| crystal | space group | method | lowest optical phonon at the zone centre (negative if imaginary) [cm⁻¹] | mean electronic relative permittivity | long-wavelength refractive index (mean over directions) |
|---|---|---|---|---|---|
| CaIn₂S₃O | No. 8 | PBEsol | 76.90 | 5.952 | 2.440 |